Computed values

compound, case, functional, remark, log10 of the uptake rate ratio of Co(0001) to SiO2 at 250 °C, log10 of the uptake rate ratio of Co(0001) to SiO2 at 400 °C, log10 of the uptake rate ratio of Co(0001) to SiO2 at 550 °C
bare Co(0001) vs. a-SiO2 (4.1 OH/nm²), "initial uptake of MoCl5 with no inhibitor, precursor pressure of 10 Pa", transition-state theory on rev-vdW-DF2//r2SCAN+rVV10 (no better than guessing on published processes), "this method missed its lab check on sticking probabilities; first steps on ideal surfaces, not a film's selectivity; one patch of a glass that a learned potential made; the slab has a lower form; this approach missed its lab check on selectivity; uptake on Co(0001) may be too high; uptake on SiO2 may be too low", 2.0, 2.5, 2.8